Calculations on F₆LiRhSr (P312) with r²SCAN shifted to the HSE06 gap yield an onset of direct absorption at 1 per μm of 4.75 eV, a calculated onset above band gap of 0.07 eV, an onset of direct absorption at 10 per μm of 7.88 eV, a direct absorption at 589 nm of 0.00 per μm and an efficiency of an ideal solar cell 0.5 μm thick by direct absorption of 0.0 %.
With r2SCAN meta-GGA, we obtain for Co₂P₂Y (P4/nmm) a states at the Fermi level per eV per atom of its element (Y 4d) of 0.43, a states at the Fermi level per eV per atom of its element (Co 3d) of 0.58 and a states at the Fermi level per eV per atom of its element (P 3p) of 0.20.
Calculations on Mn2Ga9 (P21/c) with r2SCAN meta-GGA yield an energy of formation of -0.02 eV/atom.
Calculations on BaCoH₆Li (P312) with r2SCAN meta-GGA yield a nearest neighbours (Co–H) of 1.53 Å, a nearest neighbours (Li–H) of 1.94 Å and a nearest neighbours (Ba–H) of 2.53 Å.